When a (001)-oriented InAsS3 surface (No. 62) (S termination above As, from the bulk band edges) is calculated with r2SCAN+rVV10, the ionization potential is 6.30 eV.
We ran HSE06 on a (110)-oriented Sn2ZnCdCu4S8 surface (No. 111) (Cu4S4 termination above CdZnSn2S4, from the bulk band edges) and found that its ionization potential is 6.26 eV.
When the (11-1) surface of YbTaO4 (ytterbium tantalate) (No. 13) (O termination above 2 O, from the bulk band edges) is calculated with HSE06, the ionization potential is 8.34 eV.
When the (110) surface of Ca2CoSi2O7 (P-421m) (ending in SiO over 2 O, from the bulk band edges) is calculated with HSE06, the ionization potential is 5.76 eV.